Simulation summary

bare monoclinic HfO2(001), surface O atom (bonded to 2 Hf, and to Mo of the adsorbate; level with the adsorbate-free surface's top heavy atom) beside intact adsorbed MoO2Cl2, coverage 0.95 per nm² by r2SCAN on r2SCAN+rVV10 geometries (remark: the surface is metastable, as it has a lower form; partly dissociated, with a bond stretched by over 18%; at best metastable, as a reacted form is lower; a bond of the surface opens) => Bader charge of O (ground state) -1.28 e, Bader charge of O (with the core hole, counting its charge) -0.79 e
low-cristobalite SiO2 (101) facet terminated by single silanols at 4.9/nm², surface O atom (bonded to H and Si, and to Al of the adsorbate; 0.1 Å below the adsorbate-free surface's top heavy atom) beside the adsorbed product of the step O-AlMe(OiPr)* + H → O-AlMe(OCMe2)* + H2 (earlier: AlMe2(OiPr) monomer binds at O-H and loses Me as CH4), adsorbed at a surface density of 0.61 × 10¹⁴ per cm² by r2SCAN on r2SCAN+rVV10 geometries (remark: the product may have lower forms) => Bader charge of O (ground state) -1.52 e, Bader charge of O (with the core hole, counting its charge) -0.93 e
α-Al2O3 (R-3c), Cl on O's site next to Cl on O's site, charge +2, atom: O with 3 Al at 1.78 to 1.90 Å, 2.2 Å from the defect by r²SCAN => Bader charge of O (ground state) -1.63 e, change in the Bader charge of O (from the perfect crystal) 0.04 e